DFT results

r2SCAN meta-GGA gives Ca4As2N in I4/mmm a stiffness matrix element C11 of 119 GPa, a stiffness matrix element C12 of 21.2 GPa, a stiffness matrix element C13 of 32.2 GPa, a stiffness matrix element C33 of 114 GPa, a stiffness matrix element C44 of 29.6 GPa and a stiffness matrix element C66 of 34.6 GPa.

r2SCAN meta-GGA predicts that Rb₂Ge₂O₃ in I2₁3 has an energy spacing of the two uppermost valence bands of 1.75 eV.

r2SCAN+rVV10 predicts that Cs₂OsBr₂F₄ in Fmmm has an atomic volume of 24 Å^3/atom.

r2SCAN meta-GGA predicts that Y2Pd3AlSi4 in P-4m2 has a zz component of the Y electric-field-gradient tensor in its principal axis system of 5.26 ×10²¹ V/m², an EFG asymmetry parameter η at the Y site of 0.07, a zz component of the Al electric-field-gradient tensor in its principal axis system of -1.11 ×10²¹ V/m², an EFG asymmetry parameter η at the Al site of 0.00, a magnitude of the Al quadrupole coupling constant of 3.95 MHz and a frequency of the uppermost Al NQR line of 1.18 MHz.